Task: estimate the r2SCAN+U result for monoclinic VNiO4 in C2/m.
Answer: bulk modulus 130 GPa

Q: What does r²SCAN give for orthorhombic ordered Mg0.375Zn0.625 in Cmmm?
A: The interband ε2 (3 eV) is 4.8 and the interband ε2 (5 eV) is 1.3.

Task: estimate the r2SCAN+rVV10 result for monoclinic C8H8CuN6O4 in P2_1/c.
Answer: mean Bader charge (Cu) 1.12 e, mean Bader charge (C) 0.86 e, mean Bader charge (O) -0.85 e, mean Bader charge (N) -0.99 e and mean Bader charge (H) 0.17 e

Q: What does r2SCAN shifted to the HSE06 gap + spin-orbit coupling give for cubic Re3Cs3S4I4 in Fm-3m?
A: The onset of direct absorption at 10 per μm is 3.42 eV, the direct absorption at 589 nm is 0.00 per μm and the efficiency of an ideal solar cell 0.5 μm thick by direct absorption is 3.8 %.

Task: estimate the r2SCAN+rVV10 result for monoclinic CrBi2Na3Se6 in C2/m.
Answer: site moments (Cr) 2.97 μB

Q: What does HSE give for rhombohedral CsIBr2 in R-3m?
A: The calculated least direct gap is 3.47 eV, the calculated band gap with spin-orbit coupling is 2.88 eV and the calculated least direct gap with spin-orbit coupling is 3.21 eV.

Q: What does r²SCAN give for monoclinic Ti5InSe8 in C2/m?
A: The net magnetic moment is 0.28 μB per atom.

Q: What does r2SCAN+U+rVV10 give for CsTl2MnBr5 in I4/mcm?
A: The Neel temperature is 3.2 K, the mean field temperature is 4.5 K, the Curie Weiss temperature is -4.5 K, the magnon bandwidth is 0.46 meV, the fastest magnon speed is 0.33 km/s and the slowest magnon speed is 0.25 km/s.

Q: What does r2SCAN+U give for trigonal RuCoBiO6 in P312?
A: The mean Bader charge (Bi) is 2.22 e, the mean Bader charge (Co) is 1.56 e, the mean Bader charge (Ru) is 2.16 e and the mean Bader charge (O) is -0.99 e.

Q: What does r²SCAN give for La2PdAl4Ge2 in I4/mmm?
A: The resistivity times mean free path along worst axis is 57.7 ×10⁻¹⁶ Ω m².

Q: What does r2SCAN+rVV10 give for rhombohedral PuMnBa3S6 in R-3c?
A: The quadrupole coupling size (Mn) is 5.71 MHz, the highest NQR line (Mn) is 1.71 MHz, the field gradient Vzz (S) is 3.19 ×10²¹ V/m², the field gradient's asymmetry (S) is 0.15, the quadrupole coupling size (S) is 5.35 MHz and the highest NQR line (S) is 2.69 MHz.

Q: What does r2SCAN + spin-orbit coupling give for tetragonal ZnMn2Hf3 in P4/mmm?
A: The magnetic anisotropy constant is -9.27 MJ/m³, the magnetic anisotropy energy is -3.1 meV per magnetic atom and the spin magnetisation is 0.40 T.

Q: What does r²SCAN give for tetragonal CuYOSe in P4/nmm?
A: The electron mass (in the ab plane) is 0.26 m_e and the electron mass (along c) is 0.44 m_e.

Q: What does r²SCAN give for monoclinic TiLi11P5 in Cm?
A: The energy above hull is 19 meV/atom, the cohesive energy is 3.12 eV/atom and the density is 1.78 g/cm³.

Task: estimate the r²SCAN result for YSc3In4 in Pmma.
Answer: states at the Fermi level per eV per atom of its element (Y 4d) 0.52, states at the Fermi level per eV per atom of its element (Sc 3d) 0.65, states at the Fermi level per eV per atom of its element (In 5s) 0.036 and states at the Fermi level per eV per atom of its element (In 5p) 0.12

Task: estimate the r2SCAN+rVV10 shifted to the HSE06 gap result for orthorhombic ScCs5O4 in Pmmn.
Answer: onset of direct absorption at 1 per μm 3.98 eV, calculated onset above band gap 1.04 eV, onset of direct absorption at 10 per μm 4.70 eV, direct absorption at 589 nm 0.00 per μm and efficiency of an ideal solar cell 0.5 μm thick by direct absorption 0.3 %

Q: What does r²SCAN give for hexagonal PbCuTm in P6_3mc?
A: The reflectance (450 nm) is 51 %, the reflectance (550 nm) is 58 %, the reflectance (633 nm) is 59 % and the reflectance (650 nm) is 58 %.

Q: What does r2SCAN+U+rVV10 give for monoclinic CoCu2AgF8 in C2?
A: The electrons per atom (filled shells, Ag 4d) is 9.3, the band centre from the valence band top (filled shells, Ag 4d) is -2.76 eV, the electrons per atom (filled shells, Cu 3d) is 9.1, the band centre from the valence band top (filled shells, Cu 3d) is -3.73 eV, the electrons per atom (filled shells, Co 3d) is 7.1 and the band centre from the valence band top (filled shells, Co 3d) is -2.13 eV.

Q: What does r²SCAN give for orthorhombic RhCuCa2N2 in Pmmm?
A: The colour CIELAB (L*) is 69, the colour CIELAB (a*) is 1, the colour CIELAB (b*) is 8 and the colour CIELAB (C*) is 8.

Task: estimate the HSE result for tetragonal CrInLi2O4 in I-4m2.
Answer: calculated least direct gap 4.32 eV

Task: estimate the r2SCAN+rVV10 result for monoclinic ScBi2Na3Te6 in C2/m.
Answer: quadrupole coupling size (Sc) 0.476 MHz and highest NQR line (Sc) 0.097 MHz

Q: What does r²SCAN give for Ni2Pd in Fd-3m?
A: The log moment slope with log volume is 0.53 and the hydrostatic bulk modulus is 197 GPa.

Task: estimate the r²SCAN result for orthorhombic Pt10YCa in Pmmm.
Answer: states at the Fermi level 0.65 per eV per atom

Q: What does r²SCAN give for tetragonal Bi2YbO4I in P4/mmm?
A: The bulk modulus is 74 GPa.

Task: estimate the r²SCAN result for monoclinic ZnH2P2O7 in C2/c.
Answer: energy above hull 0.0 meV/atom, cohesive energy 4.68 eV/atom and density 3.29 g/cm³

Task: estimate the r²SCAN result for monoclinic Ti2NpLi3Se6 in C2/m.
Answer: nearest neighbours (Ti–Se) 2.63 Å, nearest neighbours (Li–Se) 2.65 Å and nearest neighbours (Np–Se) 2.86 Å

Task: estimate the r2SCAN+rVV10 shifted to the HSE06 gap result for triclinic C18H15NO6 in P-1.
Answer: refractive index at 589 nm (at 33° from b) 1.58, refractive index at 589 nm (at 39° from a) 1.83 and refractive index at 589 nm (at 52° from a) 1.85

Task: estimate the r²SCAN result for Pd2PtZn3 in P4/mmm.
Answer: shear modulus 66.8 GPa, Young's modulus 178 GPa, Poisson ratio 0.33, density 11.9 g/cm³, hydrostatic bulk modulus 172 GPa and universal anisotropy index 0.76

Task: estimate the HSE result for tetragonal Ga2SrO4 in I-42d.
Answer: calculated band gap 4.62 eV
As measured, Ga2SrO4 (phase not stated) has an optical gap of 4.7 eV (optical absorption).

Q: What does r2SCAN+rVV10 give for pyrargyrite Ag3SbS3 in R3c?
A: The electron density of states mass is 0.94 m_e, the effective density of conduction states at 300 K is 2.3e+19 per cm³, the distance to the next conduction band is 0.45 eV, the hole mass is 0.48 m_e, the hole density of states mass is 0.49 m_e and the effective density of valence states at 300 K is 8.7e+18 per cm³.

Q: What does r²SCAN give for tetragonal PdRh2Ti in P4/mmm?
A: The elastic constant (C11) is 353 GPa, the elastic constant (C12) is 167 GPa, the elastic constant (C13) is 182 GPa, the elastic constant (C33) is 343 GPa, the elastic constant (C44) is 159 GPa and the elastic constant (C66) is 154 GPa.

Task: estimate the r2SCAN + spin-orbit coupling result for orthorhombic PbCdKRb in Ama2.
Answer: valence spin splitting 41 meV and conduction spin splitting 11 meV